First-principles data

DFT (PBEsol) gives LuZr3 in Pmm2 a calculated band gap of 0.00 eV. DFT (PBEsol) predicts that BaCaF4 in Cmc21 (remark: without LO-TO splitting) has a top optical phonon of 428 cm-1. DFT (PBEsol) gives Ca$_{3}$MgTe$_{4}$ in P$\bar{4}$3m (remark: doubtful) a hole mass (harmonic mean over directions) of 5.470 m_e. DFT-LDA gives BeMg$_{3}$S$_{2}$Se$_{2}$ in R3m an elastic Debye temperature of 287.6 K. AM05 gives TiAgB in Cmcm (+2.4% biaxial strain in the (100) plane) a density of states within about 0.2 eV of the Fermi level of 0.469 states/eV per atom. TPSS predicts that SnTeTl$_{2}$ in I$\bar{4}$2d (remark: doubtful: it includes the strain energy of another functional's geometry) has an energy of formation of 0.08 eV/atom. PBEsol+D3(BJ) gives BCNa in P$\bar{6}$m2 a mean electron mass of 0.33 m_e. r2SCAN meta-GGA gives OsPt2 in P-3m1 a phonon-limited resistivity at 300 K of 13.2 μΩ cm. r2SCAN meta-GGA gives GeP$_{3}$Ta$_{4}$ in C2 a mean distance from Ge to its 6 nearest neighbours of 2.580 Å and a mean distance from P to its 6 nearest neighbours of 2.549 Å. HSE06 hybrid DFT predicts that CPbV$_{2}$ in P6$_{3}$/mmc has a density of states within about 0.2 eV of the Fermi level of 0.274 states/eV per atom, a shear modulus (Hill average) of 58.27 GPa, a Young's modulus (Hill average) of 152.7 GPa, an elastic constant C11 of 237.1 GPa, an elastic constant C12 of 153.7 GPa and an elastic constant C13 of 55.61 GPa. HSE06 hybrid DFT gives L12 Pd$_{3}$Ti (under biaxial strain of +0.75% in the (111) plane) a lowest optical phonon at the zone centre (negative if imaginary) of 116.6 cm⁻¹. DFT (PBEsol) gives BaLuIn2 in P4/mmm a bulk modulus of 43 GPa. r2SCAN meta-GGA gives BaCaF$_{2}$ in R$\bar{3}$m ([11$\bar{2}$0] axis strained uniaxially by -0.8%) a volume of 26.2 Å³/atom. r2SCAN meta-GGA gives AgAlAuGaSe$_{4}$ in I$\bar{4}$ an energy of formation of -0.56 eV/atom. BLYP predicts that Ag$_{2}$O$_{4}$U in I4/mmm has a hole mass (harmonic mean over directions) of 1.162 m_e. HSE06 hybrid DFT gives CdHg2Te3 in Cmc21 a calculated smallest direct gap of 0.484 eV. r2SCAN meta-GGA gives Li2TlI3 in P-4m2 (at 1 GPa) (remark: without LO-TO splitting) a top optical phonon of 373 cm-1. DFT (PBEsol) gives CSiW$_{2}$ in Imm2 a transverse speed of sound in a polycrystal of 3.129 km/s and an elastic Debye temperature of 446.1 K. HSE06 hybrid DFT predicts that Sc3SiSe2 in Immm has a density of states within about 0.4 eV of the Fermi level of 0.280 states/eV per atom. HSE06 hybrid DFT gives Ge$_{2}$Se$_{3}$Sr in P$\bar{3}$m1 an energy of formation of -0.78 eV/atom. TM gives Pb$_{4}$Se$_{2}$SnTe$_{3}$ in R3m (remark: doubtful) a mean electron mass of 0.14 m_e. MACE-MPA-0 (machine-learned potential) predicts that Bi3Sb3WO12 in R3 has a bulk modulus of 31 GPa. HSE06 hybrid DFT predicts that AuZr in P4/nmm has a volume of 19.8 Å³/atom. MS-B86bl predicts that Fe$_{2}$GaTi$_{3}$ in P4/mmm has an energy of formation of -0.41 eV/atom.